Computed values

[DD-r2SCANH with spin-orbit coupling] rosiaite-type strontium metaantimonate: offset of the lowest direct gap above the band gap computed with DD-r²SCANH = 0.19 eV
[HSE06, of the electrons alone, at long wavelengths] LaMgO4B in Pnma: birefringence δ = 0.044, refractive index n = 1.823
[r2SCAN] Ga2TiSi in I4/mmm: density = 6.03 g/cm3, energy relative to competing phases = 117 meV per atom, crystal binding energy relative to isolated atoms = 4.04 eV per atom, density of states at the Fermi level = 0.50 per eV per atom
[r2SCAN+rVV10] TaBr2F2 in Cmmm: density = 5.94 g/cm3, energy relative to competing phases = 59 meV per atom, crystal binding energy relative to isolated atoms = 4.73 eV per atom
[r2SCAN] germanium dioxide (GeO2) in P-31m: calculated smallest direct gap = 1.98 eV; vs experimental value: GeO2 (rutile, P42/mnm): band gap 4.68 eV
[an optimally tuned hybrid (PBE-based)] BeLiSb in P63mc: tuned amount of Fock exchange in the short range = 24.6 %, second central moment of the Wannier function used in the tuning procedure = 4.02 Å²
[r2SCAN] Na2TiGeO5 in P4/nmm: calculated smallest direct gap = 4.00 eV
[r2SCAN] Mo2LuCsO8 in P-3m1: density = 4.16 g/cm3, energy relative to competing phases = 8 meV per atom, crystal binding energy relative to isolated atoms = 5.87 eV per atom
[r2SCAN, of the electrons alone, at long wavelengths] MgCa2TeO6 in R-3: refractive index n = 1.855, birefringence δ = 0.011
[the Bethe-Salpeter equation (on r2SCAN's bands, from HSE06's gap)] bismuth arsenate (BiAsO4) in I41/amd, gap: HSE06: optical gap (first bright exciton, based on the HSE06 fundamental gap) = 4.45 eV
[r2SCAN+rVV10] BaAu2 in P6/mmm: net transport spin polarization along the majority-spin direction = 0.0 %, RMS Fermi velocity v_F,rms = 8.43 10⁵ m/s, lowest intraband plasma frequency over all polarization directions = 3.21 eV, product of bulk resistivity and electron mean free path = 24.5 10⁻¹⁶ Ω m², product of bulk resistivity and mean free path along the most favourable axis = 20.8 10⁻¹⁶ Ω m², resistivity × electron MFP, worst axis = 37.9 10⁻¹⁶ Ω m²
[LAK] IrPS in Pmn21: calculated minimum direct gap minus fundamental gap with the LAK functional = 0.57 eV
[r2SCAN+rVV10] KBaI3 in R3c: magnetic moment per atom = 0.00 Bohr magnetons per atom
[PBEsol, harmonic] RuTiTe in F-43m, element: Te: lowest Γ-point optical phonon frequency (PBEsol, negative if imaginary) = 209 1/cm, PBEsol wavenumber of the highest mode at q = 0 with no LO-TO correction = 236 1/cm, lowest phonon frequency at cell-doubling q-points (PBEsol, negative if imaginary) = 101 1/cm, PBEsol minimum phonon frequency ω_min (negative if imaginary, otherwise set to 0) = 0 1/cm, PBEsol highest phonon frequency ω_max = 301 1/cm, average phonon wavenumber in GGA-PBEsol = 191 1/cm
[HSE06] AuCsSe2 in C2/c: calculated bandgap energy = 1.61 eV
[r2SCAN] Hf3La4O12 in R-3: calculated bandgap energy = 4.81 eV